Within DD-r2SCAN, C on Si's site in α-quartz SiO2 [P3221] (net spin 1 μB at charge -1 and 0 μB at charge -2) (remark: it has rearranged away from the named sites; one charge is never the lowest (negative U); the same atoms are lower as another defect; such values missed their lab check) is found to have a vertical photoionization energy (electron release from charge -2) of 3.49 eV and a vertical emission energy if radiative (hole capture at charge -2) of 7.09 eV.

Within r²SCAN, an O atom (of a hydroxyl; neighbours Ga at 2.09 Å (which has 5 O), In at 2.32 Å (5 O), In at 2.49 Å (6 O); H at 0.982 Å; 0.98 Å from the defect) at interstitial H (charge -1; as a hydroxyl; nearest metals Ga at 2.6 Å, Ga at 2.7 Å, Zn at 2.8 Å, In at 2.9 Å and In at 3.0 Å) in reduced-density amorphous InGaZnO4 (ρ = 5.53 g cm⁻³) (remark: not checked against measurements; a learned potential made the glass; metals trap two of the electrons, and in HSE06 such forms are almost never as stable as charge +1; includes a lasting rearrangement of the glass; without the cell's charged background, about 0.2 eV higher per unit of positive charge; with the core hole its sign may differ) is found to have an initial-state O 1s binding-energy shift (relative to its element's mean in the defect-free film) of -0.40 eV and an initial-state O 1s binding-energy shift (relative to the same atom without the defect) of 0.68 eV.